Computed values

HSE gives a neutral gold monovacancy (V_Au) (10-fold site) in Mn₂Au₃ (Fmmm, #69) (30-atom host supercell, Mn-rich regime) (remark: doubtful: it includes the strain energy of another functional's geometry) an E_form of 0.69 eV.
r²SCAN predicts that a neutral calcium monovacancy (V_Ca) in Ca₂AgZn₄Ge₃ (P4̄m2, #115) (30 atoms per supercell, pure elements as reference) (remark: doubtful: it includes the strain energy of another functional's geometry) has an E_form of 2.93 eV.